First-principles data

Calculations on Sm5ZrN6 (P6_3/mmc, hexagonal) with r2SCAN yield a V/N of 15.3 Å³/atom.
Calculations on CsY2AgSe4 (Cmcm, orthorhombic) with r2SCAN+rVV10 yield a volumetric mass density of 5.41 g/cc, an E_compound − E_competing phases of 39 meV/atom and a crystal binding energy relative to isolated atoms of 4.64 eV atom⁻¹.
With r2SCAN+rVV10, we obtain for GaVCl3 (R3c, rhombohedral) a formation energy from the elements of -1.31 eV atom⁻¹.
With r2SCAN+rVV10, we obtain for Ni22Ge7S4 (Amm2, orthorhombic) (remark: the magnetic order is undecided) a magnetization M of 0.01 μB/atom.